PdPt3Si4 (Amm2) was studied in DFT-PBE, where its average DOS within approximately ±0.2 eV of the Fermi level equals 0.146 states/eV per atom.
Co3Sn2Te2 (R-3m) was studied in DFT (r2SCAN), where its average DOS within approximately ±0.2 eV of the Fermi level equals 0.680 states/eV per atom.
tungsten mononitride (P6_3/mmc) was studied in DFT-PBEsol, where its average DOS within approximately ±0.2 eV of the Fermi level equals 0.307 states/eV per atom.
Within DFT-PBEsol, Ti4CN3 (Cmmm) is found to have an average DOS within approximately ±0.2 eV of the Fermi level of 0.353 states/eV per atom.
Within DFT (r2SCAN), CsCl-type LiAu (Pm-3m) is found to have an average DOS within approximately ±0.2 eV of the Fermi level of 0.228 states/eV per atom and an average Fermi velocity of 11.59 10⁵ m/s.
PtCoNi6 (P4/mmm) was studied in DFT (r2SCAN), where its average DOS within approximately ±0.2 eV of the Fermi level equals 1.065 states/eV per atom, its electron spin polarization in an energy window around E_F equals -69.22 % and its largest atomic spin magnetic moment equals 2.071 μB.
Mo3Mn3IrPt (Pm) (biaxial ε_∥ = +4.5%, (001) plane) was studied in DFT (LDA), where its average DOS within approximately ±0.2 eV of the Fermi level equals 1.171 states/eV per atom, its strain energy per atom equals 76.82 meV/atom and its half-trace of the in-plane stress tensor (compression negative) equals 19.73 GPa.
PbPd3Se4 (Pmmm) was studied in DFT-PBEsol, where its average DOS within approximately ±0.2 eV of the Fermi level equals 0.414 states/eV per atom.